compound; space group; functional; Re ε_r at 633 nm wavelength; ε_2 at 633 nm
HfTi2C; Cmmm; r2SCAN; -2.6; 19
Ba3SnN; P63/mmc; r2SCAN+rVV10; 6.4; 8.7
La4Mg5Co2; P2/m; r2SCAN; -8.1; 15
Ba2Pd3Zn; Pmm2; r2SCAN; 3.3; 13
YCo4Si; P-6m2; r2SCAN; -10; 23
Mn2Fe3Ge; I41/amd; r2SCAN; -3.0; 30
Y2RuAl3; P63/mmc; r2SCAN; 2.0; 22
K2Pd3Tl; R-3m; r2SCAN; -0.53; 14
Cr3S4-type tricobalt tetraselenide; -; r2SCAN; 4.4; 19
Ca2Zn6Si3; P-62m; r2SCAN; 20; 17
BaCu2Sb2; P4/nmm; r2SCAN; 9.0; 7.2
Ba5SnI4; I4/m; r2SCAN+rVV10; 1.4; 4.7
DyAl; Pm-3m; r2SCAN; -1.0; 34
Sr3Au2Zn4; C2/m; r2SCAN; -11; 11
Sc3Ag2In; P4/mmm; r2SCAN; -1.6; 13
Ti2Ni2Ga; P42/mnm; r2SCAN; -3.0; 32
Mg3Pd7As4; C2/m; r2SCAN; -3.9; 18
Sc6SnS4; Cmcm; r2SCAN; -5.9; 7.3
AgZn3; Cmcm; r2SCAN; -2.8; 31
Zr3As2P; Immm; r2SCAN; 1.8; 11
V11Pt; Immm; r2SCAN; -3.1; 25
KSrB12; Fm-3m; r2SCAN; 2.5; 0.43
Cu5In; Cmmm; r2SCAN; -12; 3.0
BaPtAuBiSb; P21/m; r2SCAN+rVV10; -2.1; 12
MoNiGe; Pnma; r2SCAN; 4.1; 26
La2MgPd3Sb4; P-4m2; r2SCAN; 6.3; 17
Sc4Pd2Pt; R-3m; r2SCAN; -4.7; 12
Y2ZrPd9; P4/mmm; r2SCAN; 27; 27
La2MgZn6; P-3m1; r2SCAN; -11; 19
LaAgHg; P-6m2; r2SCAN; -13; 12
MgZr5Ru6; Immm; r2SCAN; 6.0; 21
NpNiSi3; I4mm; r2SCAN; 7.1; 25